Formula  Space group  Case  Functional  Remark  Formation energy [eV per atom]  experiment
hafnia (HfO₂)  P3₁21, no. 152  -  revPBE  -  -3.24  HfO2 (phase not stated): formation enthalpy = -1113.7 kJ/mol
GeBi₂Sb₂Se₇  P3m1, no. 156  -  DFT (LDA)  doubtful: it includes the strain energy of another functional's geometry  -0.28  -
Sr2ZrTiO6  P4/mmm  -  DFT-PBE  -  -3.20  -
NbSiO₄  P2, no. 3  -  DFT-r2SCAN  -  -2.68  -
lanthanum yttrium oxide (LaYO₃)  P3m1, no. 156  -  DFT-PBEsol  -  -3.52  -
In₆PAs₂Sb₃  Cm, no. 8  -  DFT-PBE  -  0.00  -
ZrNiSi₂  Pmc2₁, no. 26  -  MACE-MPA-0 (machine-learned potential)  -  -0.44  -
InBN₂  P3m1, no. 156  -  DFT (LDA)  doubtful: it includes the strain energy of another functional's geometry  -0.14  -
CaZrV₂O₈  I4̄m2, no. 119  -  PBE+U  -  -3.00  -
KNa2BN2  I4/mmm  -  PBE+D3  doubtful: it includes the strain energy of another functional's geometry  -0.58  -
ordered Zr₀.₇₅Hf₀.₂₅O₂  C2/c, no. 15  -  DFT-PBEsol  -  -3.57  -
Zn₅HgSe₅Te  P3m1, no. 156  -  WC  doubtful: it includes the strain energy of another functional's geometry  -0.52  -
Hf₂NbCN₂  Immm, no. 71  -  DFT-PBEsol  -  -1.51  -
scandium tantalate (ScTaO₄)  P4̄m2, no. 115  -  DFT-PBE  -  -3.03  -
HfZr₂O₆  P3̄m1, no. 164  -  SevenNet-l3i5 (machine-learned potential)  -  -3.34  -
HfWO4  P4/mmm  -  DFT-PBE  doubtful: it includes the strain energy of another functional's geometry  -2.35  -
Pb₃ZrTi₂O₉  Cmmm, no. 65  -  DFT (LDA)  doubtful: it includes the strain energy of another functional's geometry  -2.70  -
NaPbZrNbO₆  F4̄3m, no. 216  -  DFT (LDA)  -  -2.78  -
Hf4WSi5  R-3m  -  DFT-PBEsol  -  -0.39  -
Co₃Cu₃Sn₂  R3m, no. 160  -  PET-OMat-S (machine-learned potential)  -  0.12  -
SbAlO3  R-3c  -  DFT-PBE  -  -1.95  -
HfSiC2  P63mc  -  PET-OMAD-S (machine-learned potential)  -  0.01  -
ordered InAs₀.₂₅P₀.₇₅  P4̄3m, no. 215  -  DFT-PBE  -  -0.23  -
antimony(III) telluride (Sb₂Te₃)  -  ultrathin sheet  PET-OMAD-S (machine-learned potential)  -  -0.09  -
Mn2HgSeTe2  P3m1  -  SevenNet-0 (machine-learned potential)  not the ground state  -0.18  -
ordered GaP₀.₅As₀.₅  Cm, no. 8  -  PET-OMat-S+D3(BJ) (machine-learned potential)  -  -0.34  -
Nb₂CSi  R3̄m, no. 166  -  LAK  doubtful: it includes the strain energy of another functional's geometry  -0.39  -
Pd₂Co₂GeSi  P6̄m2, no. 187  -  MACE-MPA-0 (machine-learned potential)  not the ground state  -0.21  -
TaTiO₄  Pmmm, no. 47  -  DFT-r2SCAN  -  -3.11  -
Sr2HfZrO6  P4/mmm  -  DFT-PBE  doubtful: it includes the strain energy of another functional's geometry  -3.37  -
IrSbTe  Pca2₁, no. 29  -  SCAN  doubtful: it includes the strain energy of another functional's geometry  -0.51  -
MoCrBi₄  C2, no. 5  -  DFT (LDA)  doubtful: it includes the strain energy of another functional's geometry  0.59  -